Computed values

1. anatase TiO<sub>2</sub>: PBE min. optical phonon freq. at Γ (imag. as negative) 119.2 1/cm
2. CuPt-ordered In<sub>2</sub>PAs (R3m), uniaxial [0001] strain of +1%: GFN1-xTB (tight binding) (remark: without LO-TO splitting) highest phonon wavenumber at q = 0 (without LO–TO splitting) 325 1/cm
3. Ti2CoNiSi2 (Amm2): MACE-MPA-0 (machine-learned potential) E<sub>f</sub> -0.80 eV atom⁻¹
4. NiAs-type MoN (P63/mmc): LAK DOS near E<sub>F</sub> (about ±0.2 eV) 0.434 states/eV per atom, average electron speed at the Fermi level 7.388 10⁵ m/s